Computed values

Within LDA, the point defect Pb_In (site 2 of 3) in AlInPAs (Pm, no. 6) (on 1 of 6 sublattice sites) is found to have a calculated E_LUMO − E_HOMO of 0.000 eV. The (110) surface of zinc-blende InP (F-43m) (6.2 Å film) was studied in HSE06@PBE, where its calculated band gap equals 1.14 eV. As measured, InP (F-43m) has a band gap of 1.3 eV (p-type). Within LDA, a sheet of Sb2SSeTe (R3m) (2 layers) (remark: doubtful) is found to have an ionization potential (IP) of 5.32 eV. A (110) slab of cubic AlSb (film 8.7 angstroms in thickness) was studied in r2SCAN (remark: doubtful: it includes the strain energy of another functional's geometry), where its E_surf equals 0.65 J/m².